Calculations on cubic Ni2TiAl (Fm-3m) with r²SCAN yield a CIELAB lightness L* of 75, a CIELAB a* (+ red, − green) of -6, a CIELAB b* (+ yellow, − blue) of 3 and a C*_ab of 7. Calculations on rhombohedral V5Al2C3 (R-3m) with r²SCAN yield a CIELAB lightness L* of 73, a CIELAB a* (+ red, − green) of 3, a CIELAB b* (+ yellow, − blue) of -3 and a C*_ab of 5. Calculations on rhombohedral Sc2GeP (R-3m) with r²SCAN yield a CIELAB lightness L* of 73, a CIELAB a* (+ red, − green) of 6, a CIELAB b* (+ yellow, − blue) of 4 and a C*_ab of 7. With r²SCAN, we obtain for orthorhombic Sc3Zn2Si3 (Cmcm) a CIELAB lightness L* of 76, a CIELAB a* (+ red, − green) of -3, a CIELAB b* (+ yellow, − blue) of 1 and a C*_ab of 3.